As2 S3 Se1 Sr1 (#1) was studied in TM, where its conduction-band effective mass equals 0.37 m_e.

the antifluorite Rb2O (1 1 0) surface (#225) (14.2 Å film) was studied in r²SCAN+SOC, where its electron affinity equals 0.97 eV.

the Pd5 Sn1 (1 0 0) surface (#12) (4.1 Å film) was studied in GGA-PBEsol, where its electronic DOS in a window of about ±0.2 eV centered on the Fermi energy equals 1.274 states/eV per atom.

Within r²SCAN, Mn2 S4 V1 (#12) is found to have an a-axis length of 12.56 angstrom, a b lattice parameter of 3.600 angstrom, a c-axis lattice parameter of 6.159 angstrom, a mass per unit volume of 3.864 g cm⁻³, a mean nearest-neighbor separation of 2.424 angstrom and an angle between the a and c axes of the conventional cell of 116.8 °.